First-principles data

HSE06 run on h-boron nitride in P6_3/mmc, O(N)–Mg(B) center, at the measured lattice, charge -1, spin 1/2, about Cs symmetry, nucleus: N with 2 B at 1.38 to 1.39 Å and 1 Mg at 1.92 Å, 3.93 Å from the atom with the most spin, mean of 2 alike finished: nitrogen-14 hyperfine interaction tensor eigenvalue closest to zero = 0.78 MHz, intermediate-magnitude principal value of the ¹⁴N hyperfine tensor = 0.80 MHz, principal ¹⁴N hyperfine coupling constant of largest magnitude = 1.40 MHz, core-polarization contribution to the ¹⁴N isotropic hyperfine coupling constant = -0.06 MHz
HSE06 run on aluminium nitride (AlN), Sc(Al)–Ca(Al) center, charge 0, spin 1/2, about C1 symmetry, nucleus: N with 4 Al at 1.85 to 1.90 Å, 2.78 Å from the atom with the most spin finished: nitrogen-14 hyperfine interaction tensor eigenvalue closest to zero = 0.49 MHz, intermediate-magnitude principal value of the ¹⁴N hyperfine tensor = 0.51 MHz, principal ¹⁴N hyperfine coupling constant of largest magnitude = 11.6 MHz, core-polarization contribution to the ¹⁴N isotropic hyperfine coupling constant = -3.55 MHz
HSE06 run on gallium(III) nitride (GaN), Ca(Ga)–As(N) center, charge 0, spin 1/2, about C3v symmetry, nucleus: N with 4 Ga at 1.94 to 1.97 Å, 3.18 Å from the atom with the most spin, mean of 3 alike finished: nitrogen-14 hyperfine interaction tensor eigenvalue closest to zero = 5.07 MHz, intermediate-magnitude principal value of the ¹⁴N hyperfine tensor = 5.14 MHz, principal ¹⁴N hyperfine coupling constant of largest magnitude = 14.4 MHz, core-polarization contribution to the ¹⁴N isotropic hyperfine coupling constant = -3.03 MHz